Calculated properties

Measurements on Fe2B (CuAl2 type, I4/mcm) at ambient pressure find a saturation moment per atom of 1.27 μB. We ran r2SCAN on tetragonal Fe2B (I4/mcm) (at 4 GPa) and found that its net moment is 1.53 μB per atom.